Within PBEsol on HSE06 geometries, C on O's site next to Ge on Zr's site in monoclinic ZrO2 (space group P21/c) (charge -1, spin 1/2, on the O site with 4 Zr at a mean 2.21 Å, about C1 symmetry, nucleus: O with 3 Zr at 2.05 to 2.17 Å, 3.09 Å from the atom with the most spin) (remark: this charge is never the stable one) is found to have an isotropic hyperfine interaction with the oxygen-17 nucleus of -5.17 MHz, an A_dip(¹⁷O) (A∥ = A_iso + 2A_dip) of -3.53 MHz, an electric quadrupole interaction constant eQV_zz/h of O-17 of -0.63 MHz and a N↑ − N↓ in the atom's Voronoi cell of 0.027 electrons.

The Zr_Hf–O_i center in monoclinic HfO2 (space group P2_1/c, No. 14) (charge +1, spin 1/2, about C1 symmetry, nucleus: O with 1 O at 1.37 Å, 1 Zr at 2.18 Å and 2 Hf at 2.58 to 2.78 Å, part of the defect and with the most spin) was studied in HSE06 hybrid DFT (remark: this charge is never the stable one), where its isotropic hyperfine interaction with the oxygen-17 nucleus equals -43.8 MHz, its A_dip(¹⁷O) (A∥ = A_iso + 2A_dip) equals -103 MHz, its N↑ − N↓ in the atom's Voronoi cell equals 0.554 electrons, its PAW-sphere s spin population of the atom equals 0.009 electrons and its p-projected spin magnetization within the atom's PAW sphere equals 0.506 electrons.